thoreaulite (SnTa2O6) was studied in r2SCAN, where its static dielectric constant equals 59.

Within r2SCAN+U and HSE06, NiMnV4O12 (C2) is found to have a static dielectric constant of 9.

Co(C2H8N2)(C2O4) (P-1) was studied in r2SCAN+rVV10 and HSE06, where its static dielectric constant equals 4.

PtSeS (P3m1) was studied in r2SCAN and r2SCAN+rVV10, where its static dielectric constant equals 20.

Within r2SCAN, SrTi2O5 (Cmcm) is found to have a static dielectric constant of 66.

Within r2SCAN and PBEsol+U, AuCrSnS3 (Cmcm) is found to have a static dielectric constant of 26.

Within r2SCAN, BiGa2OF7 (Imm2) is found to have a static dielectric constant of 8.

Within r2SCAN+U and HSE06, ErFeO3 (Pnma) is found to have a static dielectric constant of 24.